LDA run on Cu6InSn (P-6m2, #187) finished: density of states N(E) averaged over approximately EF ± 0.4 eV = 0.291 states/eV per atom
r2SCAN50 run on Ca3STe2 (P-3m1), neutral Li interstitial, 24-atom cell (remark: doubtful: the k-mesh, or the interpolation on it, may be too coarse) finished: calculated widest DOS gap near the Fermi level EF = 3.502 eV